Simulation summary

formula	symmetry	case	functional	remark	result	experimental value
(0001) Fe surface	R-3m, no. 166	19.3 Å slab	AM05	doubtful: it includes the strain energy of another functional's geometry	E_surf 3.32 J/m²	Fe (phase not stated): mean surface energy = 2 J/m² (high temperature, creep of wires)
LaAlGe2	-	(001) film, about 7 Å thick (on the ordered crystal's own axes), with Co for the outermost Al	DFT-PBEsol	-	DOS near EF (about ±0.2 eV) 1.005 states/eV per atom	-
W3VS4Te4	P3m1	-	rVV10	doubtful	DOS near EF (about ±0.4 eV) 0.256 states/eV per atom	-
thortveitite-type In2Ge2O7	C2/m	Pt substituting for In, 1 in 6	DFT-r2SCAN	-	cell parameter a 6.567 Å; b-axis lattice constant 8.875 Å; c-axis lattice parameter 4.932 Å; avg. dopant–NN distance (6 neighbors) 2.140 Å; relative change in mean atomic volume -1.249 %	-
Mn2Fe5Ni3	P2/m	-	BEEF-vdW	-	DOS near EF (about ±0.4 eV) 1.129 states/eV per atom; spin polarisation near the Fermi level -28.44 %; highest spin moment of any atom 2.984 μ_B	-
Ag4ScY	Cmmm, no. 65	-	DFT-r2SCAN	-	DOS near EF (about ±0.4 eV) 0.392 states/eV per atom	-
K2Se4SrTh	P2/m, no. 10	substitutional Cl on the Se site (next to 3 K, 2 Sr and 1 Th), on 1 of 16 sublattice sites	r²SCAN+D4	doubtful: the moment doesn't fit the electron count, so bands are partly filled on this k-mesh	net spin magnetisation per cell 0.819 μ_B; highest spin moment of any atom 0.084 μ_B	-
Br2ISc	C2/m, no. 12	substitutional Zr on the Sc site, on 1 of 8 sublattice sites	HISS	doubtful	computed largest eigenvalue gap in the neighborhood of the Fermi level 2.040 eV	-